Computed values

r2SCAN run on BaCuVS3 (space group Cmcm) finished: DOS at EF = 0.080 per eV per atom
r2SCAN run on BaSrSi (space group F-43m) finished: conduction-band effective mass = 1.00 m_e
r2SCAN run on VCoIrAl (space group No. 216) finished: net magnetization = 0.50 μB/atom
r2SCAN+rVV10 run on CaSbAs (space group No. 63) finished: free-carrier plasma frequency = 5.03 eV, root mean square (RMS) electron velocity on the Fermi surface = 8.92 ×10⁵ m/s, product of electrical resistivity ρ and carrier mean free path λ = 19.9 ×10⁻¹⁶ Ω m², minimum plasma frequency = 1.45 eV, plasma frequency along the direction where it is highest = 6.08 eV, ρ × λ (best axis) = 13.7 ×10⁻¹⁶ Ω m²
r2SCAN run on CaAu2Bi (space group Fm-3m) finished: λ_dip (reflectance) = 510 nm, reflectivity at the dip = 55 %
r2SCAN run on Co6NiPt12 (space group No. 148) finished: theoretical band gap = 0.00 eV
r2SCAN run on LaSc2Ag2Sn2 (space group No. 166) finished: free-carrier plasma frequency = 2.52 eV, root mean square (RMS) electron velocity on the Fermi surface = 3.22 ×10⁵ m/s, product of electrical resistivity ρ and carrier mean free path λ = 26.5 ×10⁻¹⁶ Ω m², minimum plasma frequency = 2.40 eV, plasma frequency along the direction where it is highest = 2.74 eV, ρ × λ (best axis) = 22.4 ×10⁻¹⁶ Ω m²
r2SCAN+rVV10 run on RbSCN (space group No. 62) finished: conduction-band effective mass = 0.69 m_e